{"compound": "pristine molybdenum (110) substrate", "system": "surface Mo atom (bonded to 10 Mo, and to O of the adsorbate; 0.1 Å above the adsorbate-free surface's top heavy atom; one of 2 alike) beside the adsorbed product of the step OMe* → H2C=O* + H* (earlier: OMe is adsorbed alone), areal coverage of 0.89 per square nanometer", "method": "PBEsol ΔSCF on r²SCAN+rVV10 geometries", "remark": "the product may have lower forms", "Mo 3d5/2 core-level binding energy (CLBE, Fermi-level reference, aligned to one measured peak) [eV]": 227.83, "Mo 3d5/2 core-level shift with respect to the substrate line [eV]": -0.06}